Calculated properties

Al2Sc intermetallic in No. 227, single additional Sc atom, in an Al site, the original Al pushed off it
functional: LAK + defect scattering theory
remark: not checked against measurements; less reliable, as a host atom has left its site
residual resistivity per atomic percent in the dilute limit: 46.2 μΩ cm per at.%

Al8Mo3 intermetallic in No. 12, V_Al–C_i complex, Al vacancy at the 4i site, nearest neighbor Al at 2.65 Å, β = 101°
functional: RPBE + defect scattering theory
remark: not checked against measurements; only the initial slope, as a whole at.% may add far less; may not be converged with the cell's size
average residual resistivity per at.% over crystal directions, dilute limit: 1870 μΩ cm per at.%

NiAl in Pm-3m, rearranged defect that began as C on Al's site
functional: RPBE + defect scattering theory
remark: not checked against measurements; a host atom left its site as it relaxed
residual resistivity per atomic percent in the dilute limit: 11.1 μΩ cm per at.%

CoSi2 (cobalt silicide) in No. 225, single additional Pd atom, in a Co site, the original Co pushed off it
functional: r2SCAN + defect scattering theory
remark: not checked against measurements; less reliable, as a host atom has left its site
residual resistivity per atomic percent in the dilute limit: 11.3 μΩ cm per at.%

PtAl2 intermetallic in No. 225, O at a vacancy of Pt near Pt on Al's site
functional: r2SCAN + defect scattering theory
remark: not checked against measurements
residual resistivity per atomic percent in the dilute limit: 17.3 μΩ cm per at.%

TiSi (titanium silicide) in No. 62, rearranged defect that replaces one Ti with B
functional: RPBE + defect scattering theory
remark: not checked against measurements; only the initial slope, as a whole at.% may add far less; less reliable, as a host atom has left its site
average residual resistivity per at.% over crystal directions, dilute limit: 76.8 μΩ cm per at.%

Al3Nb in I4/mmm, added Nb atom, having taken the site of one Al, which it pushed off, D022 structure
functional: RPBE + defect scattering theory
remark: not checked against measurements; only the initial slope, as a whole at.% may add far less; less reliable, as a host atom has left its site; may not be converged with the cell's size
average residual resistivity per at.% over crystal directions, dilute limit: 339 μΩ cm per at.%

Ru in No. 194, V_Ru–C_i complex
functional: PBEsol + defect scattering theory
average residual resistivity per at.% over crystal directions, dilute limit: 8.37 μΩ cm per at.%

Zr4Al3 intermetallic in No. 191, V_Zr–O_i complex, V_Zr on the 2e site
functional: RPBE + defect scattering theory
remark: not checked against measurements
average residual resistivity per at.% over crystal directions, dilute limit: 44.2 μΩ cm per at.%

ZrAl intermetallic in No. 63, V_Zr–C_i complex
functional: PBEsol + defect scattering theory
remark: not checked against measurements; only metastable, as the same atoms are lower as a pair
average residual resistivity per at.% over crystal directions, dilute limit: 51.8 μΩ cm per at.%

HfAl intermetallic in No. 63, V_Hf–C_i complex
functional: PBEsol + defect scattering theory
remark: not checked against measurements; only metastable, as the same atoms are lower as a pair
average residual resistivity per at.% over crystal directions, dilute limit: 50.2 μΩ cm per at.%

VSi2 (vanadium silicide) in No. 180, Vac_V–C_i complex, in a hole beside the vacant site
functional: LAK + defect scattering theory
remark: not checked against measurements; only the initial slope, as a whole at.% may add far less
average residual resistivity per at.% over crystal directions, dilute limit: 94.1 μΩ cm per at.%

OsSi (osmium silicide) in No. 221, defect formed when N substituted on the Os site rearranges
functional: LAK + defect scattering theory
remark: not checked against measurements; a host atom left its site as it relaxed; spin-orbit coupling would change it; another form has nearly the same energy
residual resistivity per atomic percent in the dilute limit: 28.2 μΩ cm per at.%

Pt2Al3 in P-3m1, O at a vacancy of Pt near Pt on Al's site, replacing one 2d Al atom
functional: PBEsol + defect scattering theory
remark: not checked against measurements
average residual resistivity per at.% over crystal directions, dilute limit: 37.5 μΩ cm per at.%

Mo3Si (molybdenum silicide) in No. 223, single additional Mo atom, in a Si site, the original Si pushed off it
functional: r2SCAN + defect scattering theory
remark: not checked against measurements; less reliable, as a host atom has left its site
residual resistivity per atomic percent in the dilute limit: 48.8 μΩ cm per at.%

W5Si3 in I4/mcm, O at a vacancy of W near W on Si's site, replacing one 8h Si atom
functional: r2SCAN + defect scattering theory
remark: not checked against measurements; spin-orbit coupling would change it
average residual resistivity per at.% over crystal directions, dilute limit: 95.7 μΩ cm per at.%
specific residual resistivity along the a axis (dilute limit): 92.9 μΩ cm per at.%
c-axis residual resistivity per atomic percent in the dilute limit: 101 μΩ cm per at.%